DFT results

crystal & symmetry & case & theory & volume [Å³/atom] \\
\hline
Pt4GeV & P-6m2 & under biaxial strain of -1.2% in the (0001) plane & AM05 & 14.5 \\